Calculated properties

DFT (r2SCAN) gives an H atom (neighbours In at 1.82 Å (which has 4 O); nearest O at 2.60 and 2.68 Å; H at 2.24 Å) at an O vacancy holding two H (charge 0; as two H on metals; the missing O was bonded to 2 In and 2 Ga; nearest metals Ga at 2.2 Å, In at 2.3 Å, In at 2.4 Å, Ga at 2.5 Å and In at 3.4 Å) in amorphous In-Ga-Zn oxide (In:Ga:Zn = 2:3:1) (remark: such values missed their lab check, which had only other elements; a learned potential made the glass) a ²H quadrupole coupling constant C_Q of 0.047 MHz and a quadrupole asymmetry parameter η of 0.12.

HSE06 on r2SCAN geometries predicts that an H atom (neighbours In at 1.90 Å (which has 5 O), In at 2.00 Å (5 O); nearest O at 2.71 and 2.72 Å) at an O vacancy holding one H (charge -1; as H on metal; the missing O was bonded to 2 In and 2 Zn; nearest metals In at 2.2 Å, In at 2.3 Å, Zn at 2.4 Å, Ga at 2.9 Å and Zn at 3.0 Å) in amorphous multicomponent oxide with In, Ga and Zn cations in a mole ratio of 2:1:3 (remark: such values missed their lab check, which had only other elements; a learned potential made the glass; it may ionize in a larger cell; metals trap two of the electrons, and in HSE06 such forms are almost never as stable as charge +1) has a ²H quadrupole coupling constant C_Q of 0.036 MHz and a quadrupole asymmetry parameter η of 0.68.

LAK on r2SCAN geometries gives an H atom (neighbours In at 1.79 Å (which has 4 O), Zn at 1.81 Å (4 O); nearest O at 2.48 and 2.73 Å) at an O vacancy holding one H (charge +1; as H on metal; the missing O was bonded to 2 In and 1 Zn; nearest metals Zn at 1.8 Å, In at 2.1 Å, In at 2.6 Å, In at 3.7 Å and Zn at 3.8 Å) in In-Zn-O in the amorphous phase (In:Zn at. ratio 2:1) (remark: such values missed their lab check, which had only other elements; a learned potential made the glass; includes a lasting rearrangement of the glass) a ²H quadrupole coupling constant C_Q of 0.064 MHz and a quadrupole asymmetry parameter η of 0.34.

LAK on r2SCAN geometries gives an H atom (of a hydroxyl; nearest O at 0.973 and 2.03 Å; its O has Ga at 1.87 Å (which has 4 O), Zn at 2.28 Å (3 O), In at 2.41 Å (6 O)) at interstitial H (charge -1; as a hydroxyl; nearest metals Zn at 2.2 Å, Ga at 2.2 Å, In at 2.7 Å, Zn at 2.8 Å and Ga at 3.1 Å) in amorphous In-Ga-Zn oxide (In:Ga:Zn = 1:2:1) (remark: such values missed their lab check, which had only other elements; a learned potential made the glass; metals trap two of the electrons, and in HSE06 such forms are almost never as stable as charge +1) a ²H quadrupole coupling constant C_Q of 0.275 MHz and a quadrupole asymmetry parameter η of 0.04.

LAK on r2SCAN geometries gives an H atom (of a hydroxyl; nearest O at 0.969 and 2.42 Å; its O has Ga at 1.90 Å (which has 4 O), Ga at 1.90 Å (4 O)) at interstitial H (charge +1; as a hydroxyl; nearest metals Ga at 2.5 Å, Ga at 2.5 Å, Ga at 2.8 Å, Zn at 3.1 Å and Zn at 3.3 Å) in amorphous Ga-Zn oxide (Ga:Zn = 5:1) (remark: such values missed their lab check, which had only other elements; a learned potential made the glass) a ²H quadrupole coupling constant C_Q of 0.284 MHz and a quadrupole asymmetry parameter η of 0.09.

LAK on r2SCAN geometries gives an H atom (of a hydroxyl; nearest O at 0.966 and 2.57 Å; its O has Ga at 1.96 Å (which has 5 O), Ga at 1.97 Å (6 O), Ga at 2.33 Å (5 O)) at interstitial H (charge -1; as a hydroxyl; nearest metals Ga at 2.5 Å, Ga at 2.6 Å, Ga at 2.9 Å, Ga at 3.2 Å and Ga at 3.2 Å) in amorphous Ga2O3 (remark: such values missed their lab check, which had only other elements; a learned potential made the glass; it may ionize in a larger cell; metals trap two of the electrons) a ²H quadrupole coupling constant C_Q of 0.296 MHz and a quadrupole asymmetry parameter η of 0.05.

LAK on r2SCAN geometries predicts that an H atom (neighbours In at 1.91 Å (which has 6 O), In at 2.14 Å (5 O), In at 2.40 Å (5 O); nearest O at 2.41 and 2.45 Å) at an O vacancy holding one H (charge +1; as H on metal; the missing O was bonded to 4 In; nearest metals In at 2.0 Å, In at 2.3 Å, In at 2.4 Å, In at 2.5 Å and In at 3.3 Å) in In-Ga-O in the amorphous phase (In:Ga at. ratio 2:1) (remark: such values missed their lab check, which had only other elements; a learned potential made the glass; includes a lasting rearrangement of the glass) has a ²H quadrupole coupling constant C_Q of 0.032 MHz and a quadrupole asymmetry parameter η of 0.85.

DFT (r2SCAN) gives an H atom (neighbours Ga at 1.60 Å (which has 3 O), Zn at 1.96 Å (4 O); nearest O at 2.74 and 2.81 Å) at an O vacancy holding one H (charge -1; as H on metal; the missing O was bonded to 2 Ga and 2 Zn; nearest metals Ga at 1.8 Å, Zn at 2.2 Å, Ga at 2.4 Å, Zn at 3.3 Å and Ga at 3.6 Å) in amorphous multicomponent oxide with In, Ga and Zn cations in a mole ratio of 1:3:2 (remark: such values missed their lab check, which had only other elements; a learned potential made the glass; metals trap two of the electrons, and in HSE06 such forms are almost never as stable as charge +1) a ²H quadrupole coupling constant C_Q of 0.082 MHz and a quadrupole asymmetry parameter η of 0.07.

LAK on r2SCAN geometries gives an H atom (neighbours Ga at 1.55 Å (which has 4 O), Zn at 2.11 Å (4 O); nearest O at 2.31 and 2.49 Å) at interstitial H (charge -1; as H on metal; nearest metals Ga at 1.5 Å, Zn at 2.1 Å, Ga at 2.7 Å, Zn at 2.9 Å and Ga at 3.1 Å) in amorphous Ga-Zn oxide (Ga:Zn = 1:1) (remark: such values missed their lab check, which had only other elements; a learned potential made the glass; usually not the lowest form at this charge) a ²H quadrupole coupling constant C_Q of 0.089 MHz and a quadrupole asymmetry parameter η of 0.05.

LAK on r2SCAN geometries gives an H atom (of a hydroxyl; nearest O at 1.001 and 1.53 Å; its O has In at 2.14 Å (which has 5 O), In at 2.20 Å (6 O)) at interstitial H (charge -1; as a hydroxyl; nearest metals Ga at 2.3 Å, In at 2.3 Å, In at 2.6 Å, In at 2.9 Å and Ga at 2.9 Å) in amorphous multicomponent oxide with In, Ga and Zn cations in a mole ratio of 3:2:1 (remark: such values missed their lab check, which had only other elements; a learned potential made the glass; it may ionize in a larger cell; metals trap two of the electrons, and in HSE06 such forms are almost never as stable as charge +1) a ²H quadrupole coupling constant C_Q of 0.179 MHz and a quadrupole asymmetry parameter η of 0.21.

DFT (r2SCAN) gives an H atom (neighbours Zn at 1.77 Å (which has 3 O), In at 2.00 Å (5 O); nearest O at 2.85 and 2.88 Å) at an O vacancy holding one H (charge +1; as H on metal; the missing O was bonded to 1 In and 3 Zn; nearest metals Zn at 2.0 Å, In at 2.2 Å, Zn at 2.3 Å, In at 3.0 Å and Zn at 3.1 Å) in In-Zn-O in the amorphous phase (In:Zn at. ratio 1:1) (remark: such values missed their lab check, which had only other elements; a learned potential made the glass; includes a lasting rearrangement of the glass) a ²H quadrupole coupling constant C_Q of 0.038 MHz and a quadrupole asymmetry parameter η of 0.46.

LAK on r2SCAN geometries predicts that an H atom (of a hydroxyl; nearest O at 0.974 and 2.04 Å; its O has Ga at 1.85 Å (which has 4 O), In at 2.15 Å (6 O)) at interstitial H (charge +1; as a hydroxyl; nearest metals Ga at 2.4 Å, In at 2.6 Å, In at 2.7 Å, In at 3.0 Å and Ga at 3.1 Å) in In-Ga-O in the amorphous phase (In:Ga at. ratio 1:2) (remark: such values missed their lab check, which had only other elements; a learned potential made the glass) has a ²H quadrupole coupling constant C_Q of 0.263 MHz and a quadrupole asymmetry parameter η of 0.10.